When a 3-layer stack of α-In2Se3-type In2S3 (fourfold side down) in AbBcA BaAcB AbBcA stacking (site letters run upward through the stack, cations lowercase and anions uppercase) is calculated with r2SCAN+rVV10 (remark: not checked against measurements), the magnitude of the electrostatic potential step across a lone α-In2Se3-type In2S3 layer on this lattice is 1.64 V.